DFT results

| compound | symmetry | system | theory | remark | result |
|---|---|---|---|---|---|
| Ru2Al3 | I4/mmm | randomly placed Al vacancies, 12.0 per 100 lattice sites, or 20% of the Al sites, atoms at rest, averaged over directions | r2SCAN + Kubo-Greenwood on PBEsol geometries | not checked against measurements; the lattice partly rebuilt itself on relaxing; a cell changed shape, which a film might not allow; not fully relaxed | residual resistivity 202 μΩ cm; residual resistivity per defect concentration 17 μΩ cm per % of sites |
| copper | Fm$\bar{3}$m | N atoms randomly occupying interstitial sites, 12.0 defects per 100 lattice sites, static lattice, directionally averaged | LDA + Kubo-Greenwood on PBEsol geometries | not checked against measurements | residual resistivity 130 μΩ cm; residual resistivity per defect concentration 11 μΩ cm per % of sites |
| non-crystalline Ir$_{35}$Si$_{65}$ | - | liquid-quenched, without atomic vibrations | LDA + Kubo-Greenwood on PBEsol geometries | the same calculation in r2SCAN missed its lab check on glasses; the true value may be far higher, owing to localization; such Si-rich glasses come out far too low; a learned potential made the glass | residual resistivity 404 μΩ cm |
| tantalum monocarbide | Fm$\bar{3}$m | Al randomly substituted for Ta, mean over directions with stationary atoms, defect-to-lattice-site ratio 2.9:100, or 6% of the tantalum positions | LDA + Kubo-Greenwood on PBEsol geometries | not checked against measurements; over 15% unsure, as the sampled cells differ | residual resistivity 12.5 μΩ cm; residual resistivity per defect concentration 4.3 μΩ cm per % of sites |
| AuAl | P2$_{1}$/m | Al randomly substituted for Au, mean over directions with stationary atoms, defect-to-lattice-site ratio 6.0:100, or 12% of the gold positions | PBEsol + Kubo-Greenwood | not checked against measurements; the perfect host distorts too; a cell changed shape, which a film might not allow | residual resistivity 30.0 μΩ cm; residual resistivity per defect concentration 5.0 μΩ cm per % of sites |
| Al3Ti | I4/mmm | antisite disorder, D022 structure, long-range order parameter 0.75, where 1 is ordered and 0 random, atoms at rest, averaged over directions | PBEsol + Kubo-Greenwood | not checked against measurements | residual resistivity 160 μΩ cm |
| RhSi | Pnma | randomly placed Si vacancies, 3.0 per 100 lattice sites, or 6% of the Si sites, atoms at rest, averaged over directions | PBEsol + Kubo-Greenwood | not checked against measurements; may be somewhat high, as the method gives the perfect crystal a resistivity too; the host has few or slow carriers, so it may be off severalfold | residual resistivity 155 μΩ cm; residual resistivity per defect concentration 52 μΩ cm per % of sites |
| IrSi | Pnma | randomly placed interstitial O atoms, 6.0 per 100 lattice sites, atoms at rest, averaged over directions | LDA + Kubo-Greenwood on PBEsol geometries | not checked against measurements; the true value may be far higher, owing to localization; part may come from the host's own distortion | residual resistivity 282 μΩ cm; residual resistivity per defect concentration 47 μΩ cm per % of sites |
| pentamolybdenum trisilicide | I4/mcm | anti-site disordering, long-range order parameter S = 0.76, with 1 fully ordered and 0 fully disordered, static lattice, directionally averaged | r2SCAN + Kubo-Greenwood on PBEsol geometries | not checked against measurements | residual resistivity 141 μΩ cm |
| rhodium aluminide | Pm$\bar{3}$m | O atoms randomly occupying interstitial sites, 2.8 defects per 100 lattice sites, static lattice, directionally averaged | r2SCAN + Kubo-Greenwood on PBEsol geometries | not checked against measurements | residual resistivity 75.1 μΩ cm; residual resistivity per defect concentration 27 μΩ cm per % of sites |
| dimolybdenum nitride | I4$_{1}$/amd | O randomly substituted for N, mean over directions with stationary atoms, defect-to-lattice-site ratio 6.2:100, or 19% of the nitrogen positions | PBEsol + Kubo-Greenwood | not checked against measurements; the perfect host distorts too; even the perfect host changes shape in PBEsol, so it may not keep this structure | residual resistivity 50.2 μΩ cm; residual resistivity per defect concentration 8.0 μΩ cm per % of sites |
| tantalum metal | Im$\bar{3}$m | N atoms randomly occupying interstitial sites, 12.0 defects per 100 lattice sites, static lattice, directionally averaged | r2SCAN + Kubo-Greenwood on PBEsol geometries | not checked against measurements | residual resistivity 63.2 μΩ cm; residual resistivity per defect concentration 5.3 μΩ cm per % of sites |
| RuAl | Pm-3m | randomly placed interstitial H atoms, 6.1 per 100 lattice sites, atoms at rest, averaged over directions | LDA + Kubo-Greenwood on PBEsol geometries | not checked against measurements | residual resistivity 4.3 μΩ cm; residual resistivity per defect concentration 0.70 μΩ cm per % of sites |
| niobium disilicide | P6$_{2}$22 | random vacancies on the Nb sublattice, mean over directions with stationary atoms, defect-to-lattice-site ratio 12.2:100, or 37% of the niobium positions | PBEsol + Kubo-Greenwood | not checked against measurements | residual resistivity 199 μΩ cm; residual resistivity per defect concentration 16 μΩ cm per % of sites |
| amorphous CoSi2 | - | melt-quenched, atoms at rest | PBEsol + Kubo-Greenwood | the same calculation in r2SCAN missed its lab check on glasses; the true value may be far higher, owing to localization; such Si-rich glasses come out far too low; not fully relaxed; a learned potential made the glass | residual resistivity 288 μΩ cm |
| IrAl | Pm$\bar{3}$m | Ir randomly substituted for Al, mean over directions with stationary atoms, defect-to-lattice-site ratio 11.8:100, or 24% of the aluminum positions | PBEsol + Kubo-Greenwood | not checked against measurements; spin-orbit coupling, which is left out, would probably raise it; a cell changed shape, which a film might not allow | residual resistivity 191 μΩ cm; residual resistivity per defect concentration 16 μΩ cm per % of sites |
| non-crystalline ScAl | - | liquid-quenched, without atomic vibrations | LDA + Kubo-Greenwood on PBEsol geometries | the same calculation in r2SCAN missed its lab check on glasses; not fully relaxed; a learned potential made the glass | residual resistivity 178 μΩ cm |
| Al2Ti | Cmmm | randomly placed Ti atoms on Al sites, 6.2 per 100 lattice sites, or 9% of the Al sites, atoms at rest, averaged over directions | PBEsol + Kubo-Greenwood | not checked against measurements; run without spin, though such a defect may be magnetic | residual resistivity 132 μΩ cm; residual resistivity per defect concentration 21 μΩ cm per % of sites |
| ZrAl | Cmcm | Al randomly substituted for Zr, mean over directions with stationary atoms, defect-to-lattice-site ratio 6.2:100, or 12% of the zirconium positions | r2SCAN + Kubo-Greenwood on PBEsol geometries | not checked against measurements | residual resistivity 139 μΩ cm; residual resistivity per defect concentration 22 μΩ cm per % of sites |
| metallic rhodium | Fm$\bar{3}$m | H atoms randomly occupying interstitial sites, 5.8 defects per 100 lattice sites, static lattice, directionally averaged | PBEsol + Kubo-Greenwood | not checked against measurements; the extrapolation to zero broadening is over 20% unsure; may be somewhat high, as the method gives the perfect crystal a resistivity too | residual resistivity 1.3 μΩ cm; residual resistivity per defect concentration 0.23 μΩ cm per % of sites |
| Cu$_{3}$Al | Pmmn | Cu randomly substituted for Al, mean over directions with stationary atoms, defect-to-lattice-site ratio 6.2:100, or 25% of the aluminum positions | PBEsol + Kubo-Greenwood | not checked against measurements | residual resistivity 7.3 μΩ cm; residual resistivity per defect concentration 1.2 μΩ cm per % of sites |
| scandium trialuminide | Pm$\bar{3}$m | C atoms randomly occupying interstitial sites, 5.8 defects per 100 lattice sites, static lattice, directionally averaged | LDA + Kubo-Greenwood on PBEsol geometries | not checked against measurements | residual resistivity 70.6 μΩ cm; residual resistivity per defect concentration 12 μΩ cm per % of sites |
| iridium | Fm$\bar{3}$m | H atoms randomly occupying interstitial sites, 12.0 defects per 100 lattice sites, static lattice, directionally averaged | PBEsol + Kubo-Greenwood | not checked against measurements; spin-orbit coupling, which is left out, would probably raise it | residual resistivity 2.7 μΩ cm; residual resistivity per defect concentration 0.22 μΩ cm per % of sites |
| dipalladium silicide | P$\bar{6}$2m | random vacancies on the Pd sublattice, mean over directions with stationary atoms, defect-to-lattice-site ratio 3.2:100, or 5% of the palladium positions | r2SCAN + Kubo-Greenwood on PBEsol geometries | not checked against measurements; the extrapolation to zero broadening is over 20% unsure; part may come from the host's own distortion | residual resistivity 26.2 μΩ cm; residual resistivity per defect concentration 8.3 μΩ cm per % of sites |
| moly disilicide | I4/mmm | O atoms randomly occupying interstitial sites, 12.2 defects per 100 lattice sites, static lattice, directionally averaged | PBEsol + Kubo-Greenwood | not checked against measurements; the true value may be far higher, owing to localization; it may even be an insulator; the host has few or slow carriers, so it may be off severalfold; a cell changed shape, which a film might not allow; not fully relaxed | residual resistivity 883 μΩ cm; residual resistivity per defect concentration 73 μΩ cm per % of sites |
| titanium | P6$_{3}$/mmc | P randomly substituted for Ti, 3.1 defects per 100 lattice sites, static lattice, directionally averaged | r2SCAN + Kubo-Greenwood on PBEsol geometries | not checked against measurements | residual resistivity 76.8 μΩ cm; residual resistivity per defect concentration 25 μΩ cm per % of sites |
| ditungsten nitride | I4$_{1}$/amd | H randomly substituted for N, mean over directions with stationary atoms, defect-to-lattice-site ratio 3.1:100, or 9% of the nitrogen positions | PBEsol + Kubo-Greenwood | not checked against measurements | residual resistivity 34.4 μΩ cm; residual resistivity per defect concentration 11 μΩ cm per % of sites |
| copper dialuminide | I4/mcm | anti-site disordering, long-range order parameter S = 0.74, with 1 fully ordered and 0 fully disordered, static lattice, directionally averaged | PBEsol + Kubo-Greenwood | not checked against measurements | residual resistivity 15.3 μΩ cm |
| molybdenum | Im$\bar{3}$m | P randomly substituted for Mo, 6.0 defects per 100 lattice sites, static lattice, directionally averaged | r2SCAN + Kubo-Greenwood on PBEsol geometries | not checked against measurements | residual resistivity 45.1 μΩ cm; residual resistivity per defect concentration 7.5 μΩ cm per % of sites |
| amorphous Mo30Si45N25 | - | melt-quenched, atoms at rest | PBEsol + Kubo-Greenwood | the same calculation in r2SCAN missed its lab check on glasses; the true value may be far higher, owing to localization; such Si-rich glasses come out far too low; a learned potential made the glass | residual resistivity 436 μΩ cm |
| titanium mononitride | Fm$\bar{3}$m | random vacancies on the N sublattice, mean over directions with stationary atoms, defect-to-lattice-site ratio 2.9:100, or 6% of the nitrogen positions | LDA + Kubo-Greenwood on PBEsol geometries | not checked against measurements | residual resistivity 43.0 μΩ cm; residual resistivity per defect concentration 15 μΩ cm per % of sites |
| nickel monosilicide | Pnma | N atoms randomly occupying interstitial sites, 6.2 defects per 100 lattice sites, static lattice, directionally averaged | r2SCAN + Kubo-Greenwood on PBEsol geometries | not checked against measurements; a cell changed shape, which a film might not allow | residual resistivity 127 μΩ cm; residual resistivity per defect concentration 20 μΩ cm per % of sites |